First-principles data

r²SCAN+rVV10 run on PtAuSe4 (space group C2/m) finished: average partial charge on platinum by Bader partitioning = 0.15 e, average partial charge on gold by Bader partitioning = 0.11 e, average partial charge on selenium by Bader partitioning = -0.06 e
r²SCAN run on Ca4MgIr (space group C2/c) finished: average partial charge on calcium by Bader partitioning = 1.13 e, average partial charge on magnesium by Bader partitioning = -2.05 e, average partial charge on iridium by Bader partitioning = -2.49 e
r²SCAN run on Ca2LaPt (space group Cmcm) finished: average partial charge on calcium by Bader partitioning = 1.17 e, average partial charge on lanthanum by Bader partitioning = 0.20 e, average partial charge on platinum by Bader partitioning = -2.54 e
r²SCAN+rVV10 run on Ba2TiS4 (space group P21/c) finished: average partial charge on barium by Bader partitioning = 1.50 e, average partial charge on titanium by Bader partitioning = 1.78 e, average partial charge on sulfur by Bader partitioning = -1.20 e
r²SCAN run on NiIr5 (space group Cmmm) finished: average partial charge on nickel by Bader partitioning = 0.38 e, average partial charge on iridium by Bader partitioning = -0.08 e
r²SCAN run on Hf3Fe4As4 (space group Pm) finished: average partial charge on hafnium by Bader partitioning = 1.54 e, average partial charge on iron by Bader partitioning = 0.12 e, average partial charge on arsenic by Bader partitioning = -1.28 e
r²SCAN run on Pd2AuAl2 (space group P4/mbm) finished: average partial charge on palladium by Bader partitioning = -1.50 e, average partial charge on gold by Bader partitioning = -0.72 e, average partial charge on aluminum by Bader partitioning = 1.86 e
r²SCAN run on CaLaPd4 (space group F-43m) finished: average partial charge on calcium by Bader partitioning = 1.35 e, average partial charge on lanthanum by Bader partitioning = 1.44 e, average partial charge on palladium by Bader partitioning = -0.70 e